r2SCAN meta-GGA gives a He interstitial in monoclinic Hf4Nb6InSn4C8 [P2/m] a He–host binding energy for a single guest atom of -0.44 eV, a relaxation volume Ω_rel of an interstitial helium atom of 8.6 Å³ and a change in total magnetization of the cell upon insertion of one He atom of 0.00 Bohr magnetons.

r2SCAN meta-GGA predicts that interstitial He in LuNb3O6 [P63/mcm] (remark: in a cell of 20 atoms) has a He–host binding energy for a single guest atom of -0.52 eV and a relaxation volume Ω_rel of an interstitial helium atom of 2.3 Å³.

r2SCAN meta-GGA predicts that interstitial He in ZrCuP2 [P4/nmm] (remark: in a cell of 16 atoms) has a He–host binding energy for a single guest atom of -2.63 eV and a relaxation volume Ω_rel of an interstitial helium atom of 6.7 Å³.

r2SCAN meta-GGA gives a He interstitial in orthorhombic RbZrTi4NbSi10As2 [Imm2] a He–host binding energy for a single guest atom of -0.76 eV, a relaxation volume Ω_rel of an interstitial helium atom of 6.6 Å³ and a change in total magnetization of the cell upon insertion of one He atom of 0.00 Bohr magnetons.

r2SCAN meta-GGA predicts that a He interstitial in monoclinic Yb2HfTa2C5 [P2/m] has a He–host binding energy for a single guest atom of -0.97 eV, a relaxation volume Ω_rel of an interstitial helium atom of 3.4 Å³ and a change in total magnetization of the cell upon insertion of one He atom of 1.01 Bohr magnetons.

r2SCAN meta-GGA gives a He interstitial in cubic Sc4C3 [I-43d] a He–host binding energy for a single guest atom of -2.48 eV, a relaxation volume Ω_rel of an interstitial helium atom of 7.3 Å³ and a change in total magnetization of the cell upon insertion of one He atom of 0.00 Bohr magnetons.

r2SCAN meta-GGA gives a He interstitial in rhombohedral NaZr6C2 [R-3m] a He–host binding energy for a single guest atom of -0.89 eV, a relaxation volume Ω_rel of an interstitial helium atom of 9.0 Å³ and a change in total magnetization of the cell upon insertion of one He atom of -0.47 Bohr magnetons.

r2SCAN meta-GGA predicts that interstitial He in Sc5Pd9ZnSn4 [I-4] (remark: in a cell of 19 atoms) has a He–host binding energy for a single guest atom of -1.08 eV and a relaxation volume Ω_rel of an interstitial helium atom of 4.0 Å³.

DFT (PBEsol) gives interstitial He in ScNi4Sb2 [P42/mnm] a He–host binding energy for a single guest atom of -2.11 eV, a relaxation volume Ω_rel of an interstitial helium atom of 6.6 Å³ and a change in total magnetization of the cell upon insertion of one He atom of 0.00 Bohr magnetons.

r2SCAN meta-GGA gives interstitial He in Sc4Zr4C7 [I4/mmm] a He–host binding energy for a single guest atom of -0.99 eV, a relaxation volume Ω_rel of an interstitial helium atom of 2.4 Å³ and a change in total magnetization of the cell upon insertion of one He atom of -1.03 Bohr magnetons.

r2SCAN meta-GGA gives a He interstitial in trigonal ZnHfN2 [P3m1] a He–host binding energy for a single guest atom of -1.66 eV, a relaxation volume Ω_rel of an interstitial helium atom of 3.4 Å³ and a change in total magnetization of the cell upon insertion of one He atom of 0.00 Bohr magnetons.

r2SCAN meta-GGA predicts that interstitial He in AlN [Cmc21] (remark: in a cell of 40 atoms) has a He–host binding energy for a single guest atom of -1.81 eV and a relaxation volume Ω_rel of an interstitial helium atom of 3.0 Å³.

r2SCAN meta-GGA gives interstitial He in TiSi2O6 [C2] a He–host binding energy for a single guest atom of -0.33 eV, a relaxation volume Ω_rel of an interstitial helium atom of 9.1 Å³ and a change in total magnetization of the cell upon insertion of one He atom of 0.00 Bohr magnetons.

r2SCAN meta-GGA gives a He interstitial in monoclinic HfAs2O7 [C2] (remark: in a cell of 20 atoms) a He–host binding energy for a single guest atom of -0.31 eV and a relaxation volume Ω_rel of an interstitial helium atom of 3.5 Å³.

r2SCAN meta-GGA gives interstitial He in Zr4Ta4N11 [C2/m] (remark: in a cell of 19 atoms) a He–host binding energy for a single guest atom of -0.13 eV and a relaxation volume Ω_rel of an interstitial helium atom of 0.4 Å³.

r2SCAN meta-GGA gives a He interstitial in monoclinic PaSc5C5 [Cm] a He–host binding energy for a single guest atom of -0.67 eV, a relaxation volume Ω_rel of an interstitial helium atom of 3.6 Å³ and a change in total magnetization of the cell upon insertion of one He atom of 0.00 Bohr magnetons.